When orthorhombic Ni$_8$PtFe$_3$ in Pmmm, #47 (+1.5% equibiaxial strain in (001)) is calculated with PBEsol, the total magnetic moment per atom is 1.1 μB/atom.

We ran LDA on tetragonal PtCo$_4$Fe$_3$ in I4/mmm, #139 and found that its lattice parameter a is 3.814 Å, its unit cell dimension c is 12.22 Å, its crystal density is 11.18 g cm⁻³ and its mean distance to the closest neighbouring atom is 2.398 Å.